First-principles data

Formula; Space group; Functional; Bulk modulus B0 [GPa]
TiPt4; #87; HSE; 256
Ba2SrAs2O8; R-3m; GGA-PBEsol; 81
CaPtZn2; #123; GGA-PBEsol; 83
Ti2MoSi; #131; GGA-PBEsol; 180